Computed values

Task: estimate the DFT-PBEsol result for tetragonal Ba2Sr2Hf3ZrO12 [No. 99] (remark: doubtful: the cell and its end members may not have kept one structure).
Answer: excess enthalpy over a mechanical mixture of P4/mmm BaSrHf2O6 and P4/mmm BaSrZr2O6 0.188 meV/atom